Calculated properties

An In atom (bonded to 6 O; 3.63 Å from the defect) at interstitial H (charge -1; as H on metal; nearest metals Zn at 1.6 Å, Zn at 1.8 Å, In at 2.6 Å, In at 2.8 Å and Zn at 3.2 Å) in amorphous In-Zn-O with In:Zn = 1:1 was studied in HSE06 on r2SCAN geometries (remark: such values missed their lab check, which had only other elements; a learned potential made the glass; usually not the lowest form at this charge; includes a lasting rearrangement of the glass), where its QCC C_Q for In-115 equals 235 MHz.
An In atom (bonded to 6 O; 3.70 Å from the defect) at an O vacancy holding two H (charge +2; as one H on metal and a hydroxyl; the missing O was bonded to 2 In, 1 Ga and 1 Zn; nearest metals Ga at 1.7 Å, Zn at 2.2 Å, In at 2.3 Å, In at 2.3 Å and In at 3.7 Å) in amorphous InGaZnO4 quenched at 270 K/ps was studied in HSE06 on r2SCAN geometries (remark: such values missed their lab check, which had only other elements; a learned potential made the glass), where its QCC C_Q for In-115 equals 200 MHz.
An In atom (bonded to 5 O at 2.04 to 2.25 Å) in amorphous In-Ga oxide (In:Ga = 1:1) (defect-free, quenched sample 4) was studied in HSE06 on r2SCAN geometries (remark: such values missed their lab check, which had only other elements; a learned potential made the glass), where its QCC C_Q for In-115 equals -359 MHz.
An In atom (bonded to 6 O at 2.09 to 2.41 Å) in amorphous mixed oxide of indium, gallium and zinc in the atomic proportions 2:3:1 (defect-free, melt-quenched sample 2) was studied in DFT (r2SCAN) (remark: such values missed their lab check, which had only other elements; a learned potential made the glass), where its QCC C_Q for In-115 equals -249 MHz and its asymmetry parameter of the nuclear quadrupole interaction equals 0.37.
An In atom (bonded to 6 O; to 5 O without the defect; 2.98 Å from the defect) at an O vacancy (charge +2; the missing O was bonded to 2 In and 2 Ga; nearest metals In at 2.2 Å, In at 2.5 Å, Ga at 2.5 Å, Ga at 2.6 Å and In at 3.0 Å) in amorphous mixed oxide of indium, gallium and zinc in the atomic proportions 2:1:1 was studied in HSE06 on r2SCAN geometries (remark: such values missed their lab check, which had only other elements; a learned potential made the glass; includes a lasting rearrangement of the glass), where its QCC C_Q for In-115 equals 116 MHz.
Within DFT (r2SCAN), an In atom (bonded to 4 O and 1 H; to 5 O without the defect; 1.98 Å from the defect) at an O vacancy holding one H (charge +1; as H on metal; the missing O was bonded to 1 In and 4 Zn; nearest metals Zn at 1.8 Å, Zn at 2.2 Å, In at 2.2 Å, Zn at 2.6 Å and Zn at 2.7 Å) in amorphous In-Zn-O with In:Zn = 1:5 (remark: such values missed their lab check, which had only other elements; a learned potential made the glass) is found to have a QCC C_Q for In-115 of 209 MHz and an asymmetry parameter of the nuclear quadrupole interaction of 0.31.
Within HSE06 on r2SCAN geometries, an In atom (bonded to 6 O; 3.27 Å from the defect) at interstitial H (charge -1; as H on metal; nearest metals In at 1.7 Å, In at 3.1 Å, In at 3.3 Å, Ga at 3.6 Å and Zn at 3.7 Å) in amorphous mixed oxide of indium, gallium and zinc in the atomic proportions 3:1:2 (remark: such values missed their lab check, which had only other elements; a learned potential made the glass; usually not the lowest form at this charge) is found to have a QCC C_Q for In-115 of 273 MHz.
An In atom (bonded to 5 O; 3.90 Å from the defect) at interstitial H (charge +1; as a hydroxyl; nearest metals Zn at 2.5 Å, Zn at 2.6 Å, In at 2.7 Å, In at 2.8 Å and Ga at 2.9 Å) in amorphous mixed oxide of indium, gallium and zinc in the atomic proportions 1:1:2 was studied in LAK on r2SCAN geometries (remark: such values missed their lab check, which had only other elements; a learned potential made the glass; includes a lasting rearrangement of the glass), where its QCC C_Q for In-115 equals 241 MHz.